Calculated properties

Crystal & Case & Functional & Remark & Result \\
\hline
amorphous MoO3 with 4.1 × 10¹⁴ OH/cm² (model of Mo native oxide) & H2 adsorbed on a full inhibitor layer of ethanol (bound by EtOH + OH* → C2H5O* + H2O; 3.4 per nm²), A = 1.46 nm² per cell & transition-state theory on ωB97M-V//r2SCAN+rVV10 & r2SCAN+rVV10 missed its lab check on layers' densities and losses; one patch of a glass that a learned potential made & log10 of the rate coefficient for molecular desorption in s⁻¹ at 150 °C 12.7; log10 of the rate coefficient for molecular desorption in s⁻¹ at 250 °C 13.0; log10 of the rate coefficient for molecular desorption in s⁻¹ at 350 °C 13.1; log10 of the rate coefficient for molecular desorption in s⁻¹ at 450 °C 13.2 \\
β-Si3N4(0001) with 6.0 OH and 6.0 NH per nm², carrying the product of Ru(chd)(CO)3 → Ru(chd)(CO)2* + CO & H2 adsorbed, A = 1.50 nm² per cell & transition-state theory on r2SCAN+rVV10 & not checked against measurements; the reference surface relaxed to a lower form; the slab has a lower form & log10 of the rate coefficient for molecular desorption in s⁻¹ at 350 °C 13.0; log10 of the rate coefficient for molecular desorption in s⁻¹ at 450 °C 13.0 \\
bare Cu(111) & (cyclopentadienyl)tris(dimethylamido)hafnium adsorbed on a full inhibitor layer of isopropanol (bound by iPrOH → C3H7O* + ½ H2; 3.4 per nm²), 1.48 nm² cell & transition-state theory on optB88-vdW//r2SCAN+rVV10 & not checked against measurements; with estimated vibrations & log10 of the rate coefficient for molecular desorption in s⁻¹ at 150 °C 10.1; log10 of the rate coefficient for molecular desorption in s⁻¹ at 250 °C 11.9; log10 of the rate coefficient for molecular desorption in s⁻¹ at 350 °C 13.0 \\
amorphous Al2O3 surface with an OH density of 7.2 nm⁻² & MoO2Cl2 adsorbed on a full inhibitor layer of (dimethylamino)dimethyl(3,3,3-trifluoropropyl)silane (bound by SiMe2(C2H4CF3)(NMe2) + H* → SiC5H10F3* + C2H7N; 1.8 per nm²), A = 1.11 nm² per cell & transition-state theory on optB88-vdW//r2SCAN+rVV10 & not checked against measurements; one patch of a glass that a learned potential made; the slab has a lower form; with estimated vibrations & log10 of the rate coefficient for molecular desorption in s⁻¹ at 250 °C 12.4 \\